DFT results

| formula | space group | case | functional | D(E) averaged from about 0.2 eV below to about 0.2 eV above EF [states/eV per atom] |
|---|---|---|---|---|
| (11-20) Hf2CBi surface | P63/mmc | 5.1 Å slab | PBEsol | 0.628 |
| LaCuNiGe2 | I-4m2 | - | PBEsol | 0.447 |
| (1 1 0) La2IrPd surface | P4/mmm | 7.6 Å slab | HSE06 | 0.487 |
| Hf2NbVN4 | Cm | - | HSE06 | 0.155 |
| HfTiGe4 | C2/m | (110) surface, 8.9 Å film | r²SCAN | 0.510 |
| (1 1 0) Zr3Co2Ga4 surface | C2/m | 14.9 Å slab | r²SCAN | 0.610 |
| PdCd | - | (110) film, ≈11-Å-thick layer | WC | 0.418 |
| (1 0 0) LaGe surface | Cmcm | 11.3 Å slab | r²SCAN | 0.762 |